{"compound": "hydroxylated α-Al2O3(0001) slab bearing 15.3 bridging OH per square nanometer of surface", "system": "band of the twist of CH2 bonded to two C (mixed with the rock of CH3 bonded to C; one mode per cell) at the reacting site after the step O-H* + Ru(EtCp)2 → O-Ru(EtCp)* + EtCpH, 1.4 nm² surface cell", "method": "DFT (PBEsol)", "remark": "not checked against measurements; the product may have lower forms; rough, from few k-points", "in-plane IR intensity per cell (x + y) [km/mol]": 2.2}